DFT results

At the DD-r2SCANH with spin-orbit coupling level, rhombohedral TlBiTiSnO6 in R3m shows a DD-r²SCANH direct–fundamental gap difference Eg,dir − Eg of 0.02 eV.
According to r2SCAN meta-GGA, monoclinic ordered ZnGe0.5Si0.5N2 in P2_1 has an E_f of -0.65 eV atom⁻¹.
At the r2SCAN+rVV10 level, the (0001) rhombohedral Mg3H2O2 surface in R-3m shows a γ_surf of 0.14 J m-2.
According to r2SCAN meta-GGA, hexagonal La2CuGe3 in P-6m2 has a magnetic moment per atom of 0.00 μ_B/atom.
At the r2SCAN+rVV10 level, the (110) triclinic TlNbI3Br2Cl surface in P1 (remark: may be polar) shows a γ_surf of 0.18 J m-2.
According to r2SCAN+rVV10, the (10-12) trigonal MoTc surface in P-3m1 has a work function Φ of 4.85 eV.
At the r2SCAN+rVV10 level, a (102)-oriented surface of tetragonal zinc germanium arsenide (ZnGeAs2) in P-4m2 shows a γ_surf of 0.92 J m-2.
According to r2SCAN meta-GGA, Mg2NiIrO6 in P21/c has a rigidity modulus of 77 GPa and a Young's modulus E of 199 GPa.
According to r2SCAN meta-GGA, Sm3VO7 in P21/c (temperature: 300) has a lattice thermal conductivity along [001] at 300 K obtained by solving the BTE with r2SCAN force constants of 3.29 W/(m K).
At the HSE06+D3 level, tetragonal AgAuInGaTe4 in I-4 shows a calculated bandgap of 0.82 eV.
According to r2SCAN+DMFT at 600 K with a fixed double counting, paramagnetic, with an assumed rate for phonons, tetragonal BaRu2Sb2 in I4/mmm (double counting: fixed, bands: r2scan, kelvin: 600) (remark: with mostly assumed scattering) has a DMFT-calculated specific electrical resistance at 600 K of 77 μΩ cm and a thermopower at 600 K from DMFT of -6 uV/K.
At the r2SCAN meta-GGA level, KW3S3 in P63/m shows a mass per unit volume of 7.51 g/cm3, an energy above the convex hull of competing phases of 55 meV atom⁻¹ and a cohesive energy (E_coh) of 5.52 eV atom⁻¹.
At the HSE06 hybrid DFT level, cubic Sc3PS3 in Pm-3m shows a calculated bandgap of 0.48 eV.
At the r2SCAN meta-GGA level, hexagonal RaCu in P6_3/mmc shows a magnetic moment per atom of 0.00 μ_B/atom.
According to r2SCAN with the gap of HSE06, with independent particles, tetragonal ordered SiSe1.2S0.8 in I-4 (gap: HSE06, wavelength: 193, period: 100, width: 30, height: 150) has a refractive index n of the film at 193 nm of 2.34 and a thin-film extinction coefficient (k) at λ = 193 nm of 1.28.
According to HSE06 hybrid DFT, Lu6TeO12 in R-3 has a calculated minimum direct energy gap of 4.79 eV, a calculated Eg (with SOC) of 4.67 eV, a mass per unit volume of 9.26 g/cm3 and an energy above the convex hull of competing phases of -28 meV atom⁻¹.